{"formula": "monoclinic HgCd₂MgS₄", "sg": "Pm, #6", "xc": "DFT (r2SCAN)", "hole effective mass (harmonic mean over directions) [mₑ]": 0.452}
{"formula": "tetragonal AlCuPt₂", "sg": "P4mm, #99", "xc": "HSE03", "calculated E_g [eV]": 0.0}
{"formula": "chalcopyrite AlGaN₂", "case": "+1.6% equibiaxial strain in (100)", "xc": "MS-B86bl", "strain energy E_s [meV atom⁻¹]": 5.042, "avg. in-plane stress (+ = tension) [GPa]": 3.710}
{"formula": "monoclinic Sn₂Cu₂Sr", "sg": "C2/m, #12", "xc": "r2SCAN-L", "calculated E_g [eV]": 0.0}